Calculated properties

- alpha-Al2O3, Ag substituting for Al, charge -1, spin 1/2, about C1 symmetry, nucleus: Al with 6 O at 1.82 to 2.01 Å, 2.83 Å from the atom with the most spin: HSE06 hybrid DFT (remark: the isotropic part lacks core polarization) ²⁷Al Fermi contact coupling A_iso -5.17 MHz, axial part b of the aluminum-27 hyperfine interaction (A∥ = A_iso + 2b) 0.51 MHz
- wurtzite AlN (space group P6_3mc), complex of Zn substituting for Al and Ca substituting for Al, charge +1, spin 3/2, about Cs symmetry, nucleus: Al with 4 N at 1.86 to 1.89 Å, 3.97 Å from the atom with the most spin, mean of 2 alike: HSE06 hybrid DFT (remark: a state with opposed spins is lower; the ground state is unsure; the isotropic part lacks core polarization) ²⁷Al Fermi contact coupling A_iso -8.36 MHz, axial part b of the aluminum-27 hyperfine interaction (A∥ = A_iso + 2b) 0.26 MHz